Task: estimate the PBEsol ΔSCF on r2SCAN+rVV10 geometries result for a surface O atom (bonded to H and Ti, and to Al of the adsorbate; donating an H bond to O; level with the adsorbate-free surface's top heavy atom) beside intact adsorbed AlMe3 on hydroxylated anatase TiO2(001), with 4.7 terminal OH per nm² (coverage 0.78 per nm²) (remark: its lab check passed, but had no case like this; the real surface's full reconstruction is left out; at best metastable, as a reacted form is lower).
Answer: O 1s BE (vs. E<sub>vac</sub> of the adsorbate-free surface, one-point calibration to experiment) 536.82 eV and XPS chemical shift of O 1s from the substrate component 1.13 eV

Task: estimate the r2SCAN ΔSCF on r2SCAN+rVV10 geometries result for an O atom (in C5O5W; bonded to C; O-C 1.14 Å) of reacted W(CO)6 (split into C5O5W (on Pd) and CO (on Pd)) on bare Pd(111) surface (coverage 0.95 per nm²) (remark: its lab check passed, but had no case like this; other products may be lower; a charge-transfer final state, so the main line may lie higher).
Answer: O 1s BE (vs. E<sub>F</sub>, one-point calibration to experiment) 532.43 eV

Q: What does HSE06 ΔSCF on r2SCAN+rVV10 geometries give for an O atom (bonded to H and O, and to Ga of the surface) of intact adsorbed H2O2 on clean GaAs(110) slab (coverage 0.74 per nm²) (remark: its lab check passed, but had no case like this; at best metastable, as a reacted form is lower; less sure, as electrons probably drifted into a level that the hole pulls down)?
A: The O 1s BE (vs. E<sub>vac</sub> of the adsorbate-free surface, one-point calibration to experiment) is 539.06 eV.

Task: estimate the r2SCAN ΔSCF on r2SCAN+rVV10 geometries result for an O atom (bonded to C and Sn) of intact adsorbed Sn(OMe)4 on bare Cu(111) surface (coverage 1.14 per nm²) (remark: its lab check passed, but had no case like this; partly dissociated, with a bond stretched by over 18%; a charge-transfer final state, so the main line may lie higher).
Answer: O 1s BE (vs. E<sub>F</sub>, one-point calibration to experiment) 530.77 eV